stibiocolumbite (NbSbO4) was studied in revPBE, where its enthalpy of formation equals -1.97 eV/atom.